First-principles data

InPd8(110) [I4/mmm], film 11.8 angstroms in thickness by BEEF-vdW => density of states within about 0.2 eV of the Fermi level 1.257 states/eV per atom
GeSc2Te(11-20) [R3m], film 7.9 angstroms in thickness by r²SCAN => density of states within about 0.2 eV of the Fermi level 0.228 states/eV per atom
BaBiSbZn [I4/mmm] by HISS => density of states within about 0.2 eV of the Fermi level 0.123 states/eV per atom
SiV5(100) [Cmmm], film 8.1 angstroms in thickness by r²SCAN+D3(BJ) => density of states within about 0.2 eV of the Fermi level 0.888 states/eV per atom
Sc3Se(100) [I-4], film 11.0 angstroms in thickness by PBEsol => density of states within about 0.2 eV of the Fermi level 1.364 states/eV per atom
AgNiZn4(100) [C2/m], film 4.3 angstroms in thickness by r²SCAN => density of states within about 0.2 eV of the Fermi level 0.526 states/eV per atom
Si4Ti3Zr2(010) [P2_1/c], film 10.2 angstroms in thickness by PBEsol => density of states within about 0.2 eV of the Fermi level 0.786 states/eV per atom
Ca3RhSr(001) [P-1], film 7.0 angstroms in thickness by PBEsol => density of states within about 0.2 eV of the Fermi level 0.774 states/eV per atom
CaLa2P(11-20) [R-3m], film 6.0 angstroms in thickness by HSE06 => density of states within about 0.2 eV of the Fermi level 1.157 states/eV per atom
Hf2Se10Sn2Ta [C2/m], 2D form, number of layers: 1 by r²SCAN => density of states within about 0.2 eV of the Fermi level 0.128 states/eV per atom
BiF2Sr2 [I4/mmm] by HSEsol => density of states within about 0.2 eV of the Fermi level 0.130 states/eV per atom
VWTaC3 [P3m1], (11-20) surface, 7.6 Å film by HISS+SOC => density of states within about 0.2 eV of the Fermi level 0.284 states/eV per atom
CuSeY2(100) [Cmcm], film 3.9 angstroms in thickness by r²SCAN => density of states within about 0.2 eV of the Fermi level 1.035 states/eV per atom
AgIrScZr [F-43m] by r²SCAN => density of states within about 0.2 eV of the Fermi level 0.762 states/eV per atom, mean Fermi velocity 3.501 10⁵ m/s
Mg5Pd4Ni [P4/mmm], (101) surface, 11.8 Å film by PBEsol (remark: doubtful) => density of states within about 0.2 eV of the Fermi level 0.421 states/eV per atom
Zr2TaFe [P4mm] by PBEsol => density of states within about 0.2 eV of the Fermi level 1.004 states/eV per atom, mean Fermi velocity 2.822 10⁵ m/s, spin polarisation near the Fermi level 3.19 %, shear modulus (Hill average) 45.60 GPa, Young's modulus (Hill average) 123.3 GPa, elastic constant C11 230.4 GPa